First-principles data

When the reaction O-H* + TiI4 → O-TiI3* + HI on amorphous SiO2 film surface with an areal OH density of 4.1/nm² (cell footprint 1.45 nm², gas pressure set to 10 Pa) is calculated with transition-state theory on r2SCAN+rVV10 (remark: not checked against measurements; one patch of a glass that a learned potential made; the slab has a lower form), the E_a for desorption of the gaseous product (Arrhenius, 250 °C) is 0.15 eV, the log10 A (s⁻¹) for desorption of the gaseous product at 250 °C is 14.3 and the log10[k_des(product) (s⁻¹)] at 250 °C is 12.8.